First-principles data

breaking of the Si-O bond in a cluster model of SiO$_2$, Si(OSiH$_3$)$_3$-OH, on reaction with HCl in the aqueous phase, adduct-free direct pathway, 1 M etchant as a preformed complex, 3 added explicit waters
functional: LC-ωPBE-D3(BJ)/SMD//B3LYP-D4
remark: this method missed its lab check; the change with temperature is unreliable
log10 of the Eyring rate constant per bond (s⁻¹) at 80 °C and 1 M preassociated etchant: -0.1

the aqueous cleavage of the Ge-H bond of GeH(GeH3)2-H (a cluster model of germanium) by F⁻, 3 further explicit waters, etchant at 1 mol/L, direct path with no adduct
functional: ωB97M-V/C-PCM//B3LYP-D4
remark: this method missed its lab check; the change with temperature is unreliable; ωB97M-V's barriers for Ge and SiGe are far above those from measured etch rates
per-bond log10 TST rate (rate in s⁻¹) for 1 M etchant at T = 80 °C: -14.4